Ca2La4Ti5O18 (R-3m)
functional: r2SCAN
O 2p orbital occupancy per atom: 4.9
oxygen 2p band centre (filled states only, valence band top at zero): -2.19 eV

Sr3WN4 (Pmn21)
functional: r2SCAN
W 5d orbital occupancy per atom: 3.5
tungsten 5d band centre (filled states only, valence band top at zero): -3.05 eV
N 2p orbital occupancy per atom: 4.5
nitrogen 2p band centre (filled states only, valence band top at zero): -1.69 eV

TiTaCo2 (Fm-3m)
functional: r2SCAN
Ti 3d orbital occupancy per atom: 2.9
occupied Ti 3d band centre relative to E_F: -2.19 eV
Ta 5d orbital occupancy per atom: 4.2
occupied Ta 5d band centre relative to E_F: -2.68 eV
Co 3d orbital occupancy per atom: 7.7
occupied Co 3d band centre relative to E_F: -2.69 eV

AgAuIn2S4 (I-42m)
functional: r2SCAN+rVV10
In 5p orbital occupancy per atom: 1.5
S 3p orbital occupancy per atom: 4.7
sulfur 3p band centre (filled states only, valence band top at zero): -3.62 eV